DFT results

Task: estimate the r2SCAN+rVV10 with HSE06 band edges result for an I222 Ag2BaSnSe4(001)/Fm-3m rubidium hexachloroplumbate (100) stack.
Answer: valence offset (film less substrate) 1.90 eV and conduction offset (film less substrate) 0.494 eV

Q: What does r2SCAN+rVV10 with HSE06 band edges give for a P21/m zirconium triselenide (001)/P-4m2 AlInP2(001) [zincblende (100)] stack?
A: The valence offset (film less substrate) is -0.219 eV and the conduction offset (film less substrate) is -1.46 eV.

Task: estimate the r2SCAN+rVV10 with HSE06 band edges result for a P63/mmc copper scandium oxide (10-10)/P4/nmm barium hydride chloride (101) stack.
Answer: valence offset (film less substrate) 1.02 eV and conduction offset (film less substrate) 0.237 eV

Q: What does r2SCAN+rVV10 with HSE06 band edges give for a P-4m2 AlInAs2(100) [zincblende (110)]/P63/mmc potassium bismuthide (0001) stack?
A: The valence offset (film less substrate) is -1.24 eV and the conduction offset (film less substrate) is -0.0112 eV.